Crystal & Symmetry & Functional & Result \\
\hline
ordered Ta$_{0.5}$Nb$_{0.5}$B & Amm2 & r²SCAN & volume 11.3 Å³/atom \\
MgZr2Cu & P4mm & r²SCAN & plasma frequency 3.80 eV; rms Fermi velocity 4.88 ×10⁵ m/s; resistivity times mean free path 18.1 ×10⁻¹⁶ Ω m²; lowest plasma frequency 3.59 eV; highest plasma frequency 3.90 eV; resistivity times mean free path along best axis 17.1 ×10⁻¹⁶ Ω m² \\